DFT results

Al-doped antipolar orthorhombic Pbca Hf$_{0.5}$Zr$_{0.5}$O$_2$ with 12.5% Al on the cation sites and 3.12% charge-compensating O vacancies on the O sites (σ = 0, single SQS configuration, Hf$_{14}$Zr$_{14}$Al$_4$O$_{62}$) was studied in r²SCAN+rVV10 (remark: not checked against measurements; the polar phase is strongly distorted; a more distorted form of the stress-free polar phase is lower), where its ΔE vs. Pca2_1 equals -1.0 meV per formula unit.

Within RPBE//rev-vdW-DF2, the dissociation of adsorbed CH$_3$CH$_2$CH$_2$CH$_2$ into adsorbed CH$_3$CH$_2$CH$_2$CH and H on Ni(111) (remark: not checked against measurements) is found to have a ΔE of reaction with adsorbates at infinite separation of -0.27 eV.

Within transition-state theory on optB88-vdW//r²SCAN+rVV10, (cyclopentadienyl)tris(dimethylamido)hafnium adsorbed on a full inhibitor layer of 1,2,4-triazole (bound by triazole → C2H3N3*; 2.7 per nm²) on W (110), bare (slab cell with a surface area of 1.48 nm²) (remark: not checked against measurements; with estimated vibrations) is found to have an Arrhenius E$_{des}$ for intact molecular desorption at 250 °C of 1.26 eV, a base-10 logarithm of the rate constant for desorption of the intact molecule in s⁻¹ at 150 °C of 4.1, a base-10 logarithm of the rate constant for desorption of the intact molecule in s⁻¹ at 250 °C of 7.0 and a base-10 logarithm of the rate constant for desorption of the intact molecule in s⁻¹ at 350 °C of 8.9.

OH(ads) on δ-Ni$_2$Si(100), Ni termination, axes chosen so that b < a < c (lateral cell area: 1.05 nm²) was studied in rev-vdW-DF2 (remark: not checked against measurements; the surface itself rearranges), where its E$_{form}$ per adsorbate (mean, 7.6 nm⁻², reference states H$_2$O(g), H$_2$(g)) equals -0.51 eV, its E$_{form}$ per adsorbate (mean, 9.6 nm⁻², reference states H$_2$O(g), H$_2$(g)) equals -0.45 eV, its E$_{form}$ per adsorbate (mean, 11.5 nm⁻², reference states H$_2$O(g), H$_2$(g)) equals -0.40 eV and its E$_{form}$ per adsorbate (mean, 13.4 nm⁻², reference states H$_2$O(g), H$_2$(g)) equals -0.21 eV.